Computed values

compound & symmetry & system & functional & remark & result \\
\hline
La2Ir4RhGe3 & P-4m2 & neutral Ir-on-Ge antisite (4-fold site), 30-atom cell & DFT-r2SCAN & - & D(E) averaged from about 0.4 eV below to about 0.4 eV above E_F 0.592 states/eV per atom \\
P1 Sr1 & P6̄2m, No. 189 & phosphorus-site silicon (site 1 of 2), 1-in-18 replacement & DFT-PBEsol & doubtful & net magnetic moment of the simulation cell (spin only) 0.500 Bohr magnetons; largest single-site spin moment (m_max) 0.087 Bohr magnetons \\
Br6 Cs1 In2 Y1 & R3, No. 146 & bromine-site iodine (site 1 of 2), 1-in-18 replacement & OFR2 & - & calculated largest eigenvalue gap in the neighborhood of the Fermi level 2.832 eV; calculated HOMO-LUMO gap 2.832 eV \\
Al2 Ga1 P2 Sb1 & Cm, No. 8 & neutral phosphorus-on-antimony antisite defect, pure-element reservoirs, 54-atom supercell & DFT-HSE06 & doubtful: it includes the strain energy of another functional's geometry & energy of formation -0.76 eV \\
Ge6SiC & R3m & (11-20) surface, 9.5 Å film & HISS & doubtful: this k-mesh is coarse for a metal & EA 4.59 eV \\
Al2 As3 Ga1 & Pmn2₁, No. 31 & (100) facet, 12.1 Å thin film & optB88-vdW & - & ionization potential (IP) 5.39 eV \\
MoPt2-type WPt₂ & - & tungsten-site silver, 1-in-9 replacement & DFT-r2SCAN & - & D(E) averaged from about 0.4 eV below to about 0.4 eV above E_F 0.550 states/eV per atom \\
Fe1 In1 Mn2 N1 & P4/mmm, No. 123 & - & PBEsol+DMFT & - & maximum long-time d-shell magnetic moment in the paramagnetic phase 3.077 Bohr magnetons; max. instantaneous d moment 3.351 Bohr magnetons \\
In1 Sc1 Te2 & - & film with its surfaces parallel to the (101̄0) planes, ~11 Å thick, indexed on the ordered crystal's axes & MS-B86bl & - & calculated bandgap energy 0.00 eV \\
Ga3 In4 Sb7 & Cm, No. 8 & neutral antimony-on-gallium antisite defect (site 1 of 3), 42 atoms per supercell & DFT-HSE06 & - & calculated HOMO-LUMO gap 0.000 eV \\
Mg1 S3 Zn2 & I4̄m2, No. 119 & sulfur-site arsenic (next to 4 Zn), 16.7% As substitution & revTPSS & - & calculated largest eigenvalue gap in the neighborhood of the Fermi level 1.956 eV; calculated HOMO-LUMO gap 0.000 eV \\
Au3 Cu1 In2 Sn3 & P3m1, No. 156 & - & vdW-DF-cx & - & D(E) averaged from about 0.4 eV below to about 0.4 eV above E_F 0.353 states/eV per atom \\
Hf3 O1 Zn1 & Cmcm, No. 63 & - & DFT-PBEsol & - & formation energy -1.19 eV per atom \\
Ni2 O6 Pb1 Pt1 & R3, No. 146 & - & DFT-PBEsol & - & unit-cell edge length a 5.234 Å; unit-cell parameter c 13.91 Å \\
Au2 Pb1 Sn3 Sr3 & Cm, No. 8 & - & SOGGA & - & formation energy -0.62 eV per atom \\
Cu2 Ge1 S1 Te2 & Cm, No. 8 & neutral germanium vacancy defect, pure-element reservoirs, 30-atom supercell & DFT-PBEsol & - & energy of formation 1.06 eV \\
C2 Mo1 Ta1 & P3̄m1, No. 164 & carbon-site germanium, 1-in-18 replacement & r2SCAN+SOC & - & D(E) averaged from about 0.4 eV below to about 0.4 eV above E_F 0.502 states/eV per atom \\
Cd4 Hg1 Se2 Te3 & Cm, No. 8 & tellurium-site bismuth (site 2 of 3), 1-in-9 replacement & DFT-PBEsol & - & energy of substitution 1.27 eV \\
Cd1 Mg1 O6 Zn4 & C2/m, No. 12 & (100) facet, 6.5 Å thin film & MACE-MPA-0 (machine-learned potential) & - & γ_surf 0.79 J m-2 \\
Al2 Co2 Ni3 & C2/m, No. 12 & (100) facet, 3.7 Å thin film & DFT-HSE06 & doubtful: the cells may be in different spin or electronic states, so their differences needn't come from the stated change & magnetic moment per atom 0.81 μ_B/atom \\
Hf2Se3Te & Pm & sheet, 1 layer & HSE06+D3 & - & mean nearest-neighbour (NN) spacing 2.694 Å; distance between the outermost atomic planes 3.368 Å; unit-cell edge length a 3.800 Å; b-axis length 6.568 Å \\
Ca2 Cu1 Pt3 & R3̄m, No. 166 & neutral platinum-on-calcium antisite defect, pure-element reservoirs, 24-atom supercell & DFT-PBEsol & - & energy of formation 1.94 eV \\
Ag1 Pt2 S3 & P3̄m1, No. 164 & neutral platinum-on-silver antisite defect, 36 atoms per supercell & SCAN & - & calculated HOMO-LUMO gap 0.000 eV \\
Ga2 Hf5 N3 & R3̄m, No. 166 & neutral native hafnium interstitial, pure-element reservoirs, 40-atom supercell & GAM & doubtful: it includes the strain energy of another functional's geometry & energy of formation 3.15 eV \\